Formula & Case & Functional & Remark & Result \\
\hline
reaction Ti(CH3CH(CH3)O)4* → Ti(CH3CH(CH3)O)3* + CH3CH(CH3)O* on Si-terminated C54-TiSi2(111) precovered with 7.7 CH3 per nm² & slab area 1.82 × 10⁻¹⁴ cm² per cell & rev-vdW-DF2 & this method missed its lab check on clean surfaces' barriers; the surface itself rearranges; an adsorbed state may be short-lived; the layer rearranges into a higher form than its reference, and a lower one may exist; a lower path, on which other bonds change too, may exist & E$_{a}$ from the adsorbed reactant 2.80 eV \\
H-covered diamond(111) with one H per top C site & ordered monolayer of the alkene C12H7F17 (C-H* + R-CH=CH2 → C-CH2CH2R*, R = 1H,1H,2H,2H-perfluorodecyl), grafting density 2.61 molecules/nm², 1 per simulation cell & optB88-vdW on rev-vdW-DF2 geometries & this kind of calculation missed its lab check; such changes were mostly too negative & vacuum level shift ΔE$_{vac}$ on coating, excluding band bending 0.30 eV \\